{"compound": "KMgBiI6", "space_group": "P312", "method": "r2SCAN+rVV10", "conduction-band effective mass [m_0]": 0.88}
{"compound": "C9H11ClN2O", "space_group": "P-1", "system": "at 1 GPa", "method": "HISS", "remark": "doubtful", "conduction-band effective mass [m_0]": 4.30}
{"compound": "Sc2SSe2", "space_group": "No. 12", "method": "r2SCAN", "remark": "doubtful", "conduction-band effective mass [m_0]": 0.44}
{"compound": "Ba2SrTi3O9", "space_group": "No. 6", "method": "SCAN", "conduction-band effective mass [m_0]": 0.71}